Calculated properties

fourth intermediate in the aqueous cleavage of the Si-N bond of Si(NHSiH3)2(OH)-NHSiH3 (a cluster model of silicon nitride) by water (helped by H3PO4), 3 further explicit waters, etchant at 1 mol/L, associative path; at this point: adduct
functional: B3LYP-D4/C-PCM
d(Si–N) for the bond to the leaving group: 1.997 Å

the seventh transition state in the aqueous cleavage of the Si-N bond of Si(NH2)2(OH)-NHSiH3 (a cluster model of silicon nitride) by water (helped by H3PO4), 3 further explicit waters, etchant at 1 mol/L, associative path; at this point: H transfer
functional: B3LYP-D4/C-PCM
d(Si–N) for the bond to the leaving group: 1.948 Å
unsigned wavenumber of the imaginary mode: 962 cm^-1

the second intermediate in the aqueous cleavage of the Si-N bond of Si(NH2)2(OH)-NHSiH3 (a cluster model of silicon nitride) by water (helped by F⁻), 3 further explicit waters, etchant at 1 mol/L, associative path; at this point: adduct
functional: B3LYP-D4/C-PCM
d(Si–N) for the bond to the leaving group: 1.747 Å

intermediate in the aqueous cleavage of the Si-N bond of Si(OH)3-NH2 (a cluster model of silicon nitride) by acid hydrolysis with H3O⁺, 2 further explicit waters, etchant at 1 mol/L, associative path; at this point: adduct
functional: B3LYP-D4/C-PCM
d(Si–N) for the bond to the leaving group: 1.922 Å

the second transition state in the aqueous cleavage of the Si-N bond of Si(NH2)2F-NHSiH3 (a cluster model of silicon nitride) by H3PO4, 1 further explicit water, etchant at 1 mol/L, associative path; at this point: 2 H transfers
functional: B3LYP-D4/C-PCM
d(Si–N) for the bond to the leaving group: 1.717 Å
unsigned wavenumber of the imaginary mode: 310 cm^-1

first transition state (TS1) of aqueous Si–N bond cleavage by H2O, assisted by HF, in the Si(OH)3-NHSiH3 cluster model of silicon nitride, 3 further explicit waters, etchant at 1 mol/L, associative path; at this point: Si-O forms
functional: B3LYP-D4/C-PCM
d(Si–N) for the bond to the leaving group: 1.881 Å
unsigned wavenumber of the imaginary mode: 118 cm^-1
bond-forming Si–O distance: 2.407 Å
angle between the incoming and leaving groups at the reaction center: 173 °

reactant complex of the gas-phase reaction HN(CH3)2 + SiCl(OSiH3)3 → HCl + Si(OSiH3)3(N(CH3)2), singlet; second reactant: a molecular model of a chloride; surface modeled: silica
functional: ωB97X-D3(BJ)
Si–N separation for the bond created by the reaction: 3.35 Å
MBO(Si–N) for the bond formed during the reaction: 0.00

fifth intermediate in the aqueous cleavage of the Si-N bond of Si(NH2)2F-NHSiH3 (a cluster model of silicon nitride) by HF, 4 further explicit waters, etchant at 1 mol/L, associative path; at this point: adduct
functional: B3LYP-D4/C-PCM
d(Si–N) for the bond to the leaving group: 2.043 Å
interatomic distance between Si and O in the new bond: 1.644 Å
angle θ between the newly formed bond and the bond to the leaving group (LG): 90 °